{"formula": "TiSi2", "sg": "Fddd", "case": "(110) surface, outer planes as cut: Si2/Si2/Ti2/Si2 at depths of 0.0/0.7/1.4/2.1 Å, axes: 4.8 × 8.3 × 8.5 Å", "xc": "RPBE//rev-vdW-DF2", "remark": "not checked against measurements", "surface energy (at mid-range chemical potentials) [J/m2]": 1.57}
{"formula": "the gas-phase dissociation SbH2(OiPr) → SbH(OiPr) + H", "xc": "CCSD(T)//ωB97X-D3(BJ)", "remark": "not checked against measurements", "bond dissociation energy at 0 K [eV]": 2.72}
{"formula": "the aqueous conversion of [Ta(C4H3O6)(OH)3]⁻ (distorted octahedral, singlet, ligand bound by 1 alcohol O and 2 carboxyl O, protonated at alcohol O) to [Ta(C4H4O6)(OH)4]⁻ (octahedral, singlet, ligand bound by 1 alcohol O and 1 carboxyl O, protonated at alcohol O and carboxyl O)", "case": "balanced by liquid water; ligand, in any protonation state: L-tartrate", "xc": "PBE0-D3(BJ)/SMD//B3LYP-D4 with no outer waters", "remark": "not checked against measurements", "standard Gibbs energy change at 25 °C [kJ/mol]": 18.9}
{"formula": "FSG (SiOF) with 7 at.% F (modeled as Si36F8O68)", "case": "one NO molecule, at the limiting constriction of one model cell, a ring with 7 Si and 7 O, centered 2.09 Å from the closest atom of the gas-free glass, tightest contact O–O at 2.61 Å", "xc": "PBE0-D3(BJ) on r2SCAN+rVV10 geometries", "remark": "not checked against measurements; the glass is a bond-switching model; the search can miss sites where the gas takes an electron or reacts", "barrier to permeation (highest point of the easiest path through the glass, relative to the free gas) [eV]": 0.59, "barrier to diffusion (highest point of the easiest path through the glass, relative to the lowest site) [eV]": 0.80}
{"formula": "amorphous In-Ga-Zn oxide (In:Ga:Zn = 4:1:1)", "case": "O atom (bonded to 2 In and 1 Ga; 3.84 Å from the defect) at interstitial H (charge -1; as H on metal; nearest metals In at 1.8 Å, In at 2.0 Å, In at 2.9 Å, In at 3.0 Å and Ga at 3.0 Å)", "xc": "r2SCAN", "remark": "such values missed their lab check; a learned potential made the glass; usually not the lowest form at this charge", "quadrupole coupling C_Q of ¹⁷O [MHz]": 5.24, "field-gradient asymmetry η": 0.39}
{"formula": "gas-phase protolysis MoOCl4 + CH3CH(CH3)OH → MoO(CH3CH(CH3)O)Cl3 + HCl", "xc": "transition-state theory with Eckart tunneling on PBE0-D3(BJ)//ωB97X-D3(BJ)", "remark": "the same calculation in ωB97M-V missed its lab check on rates", "log10 of the rate constant in cm³ molecule⁻¹ s⁻¹ (100 °C, high-pressure limit)": -14.7, "log10 of the rate constant in cm³ molecule⁻¹ s⁻¹ (200 °C, high-pressure limit)": -14.8, "log10 of the rate constant in cm³ molecule⁻¹ s⁻¹ (300 °C, high-pressure limit)": -14.9, "log10 of the rate constant in cm³ molecule⁻¹ s⁻¹ (400 °C, high-pressure limit)": -14.9}
{"formula": "bare (0001) face of ruthenium", "case": "reaction HfCl4 → HfCl3* + Cl* at a full inhibitor layer of ethanol (bound by EtOH → C2H5O* + ½ H2; 5.7 per nm²), less one molecule per cell,, 1.57 nm² periodic slab model", "xc": "rev-vdW-DF2//r2SCAN+rVV10", "remark": "not checked against measurements; the inhibitors move aside, over an unknown barrier", "reaction energy (from the separated reactants to the adsorbed products) [eV]": -2.62}
{"formula": "4-cation-layer rutile (P42/mnm) GeO2(110) slab in vacuum", "case": "2×1 surface unit cell, area 36 Å², H2O adsorbed on both sides, 1 on each", "xc": "one-shot HSE06 on r2SCAN+rVV10 orbitals and geometries", "remark": "not checked against measurements; sensitive to the arrangement of H; the k-mesh can miss a band edge", "electron affinity (from the bulk band edge, mean of both faces) [eV]": 4.59}
{"formula": "B2H6 on unpassivated amorphous InGaZnO4", "case": "molecularly adsorbed at 0.86 per nm²", "xc": "HSE06-D3//r2SCAN+rVV10", "remark": "not checked against measurements; one small patch, and a learned potential made the glass; at best metastable, as a reacted form is lower in r2SCAN+rVV10", "adsorption energy (negative if bound) [eV]": -0.75}
{"formula": "gas-phase dissociative electron attachment e⁻ + SnH3(NHMe) → SnH2(NHMe) + H⁻", "xc": "r2SCAN-D4//ωB97X-D3(BJ)", "remark": "not checked against measurements", "thermochemical threshold energy at 0 K [eV]": 2.18}
{"formula": "aqueous reaction SiF3-NHSiH3 + F⁻ (Si–N cleavage, SiN_x cluster model)", "case": "no further explicit waters, etchant at 1 mol/L, associative path", "xc": "DLPNO-CCSD(T)/CBS//B3LYP-D4 plus ωB97M-V/SMD solvation", "remark": "this method missed its lab check; rough, as its top isn't a saddle; with so few waters the separated reactants lie too high, so the etchant seems too reactive; ωB97M-V's Si-N barriers are far below those from measured etch rates", "Gibbs energy barrier at 25 °C (largest rise from the reactants or any minimum reached first) [kJ/mol]": 210.7, "log10 of the Eyring rate per bond in s⁻¹ (25 °C, 1 mol/L of etchant)": -24.1}
{"formula": "Ge (Fd-3m) with Ga on 0.463% of the Ge sites (2.0×10²⁰ cm⁻³)", "case": "periodic array of neutral dopants, at the undoped r2SCAN lattice, no spin-orbit coupling, conduction band edge taken at L", "xc": "LAK on r2SCAN geometries", "remark": "the same calculation in HSE06 missed its lab check", "computed change in the band gap (undoped host with as many holes in jellium) [eV]": 0.001, "rise of the absorption edge (undoped host with as many holes in jellium) [eV]": 0.282, "optical effective mass (undoped host with as many holes in jellium) [m_e]": 0.268, "unscreened plasma energy (undoped host with as many holes in jellium) [eV]": 1.02}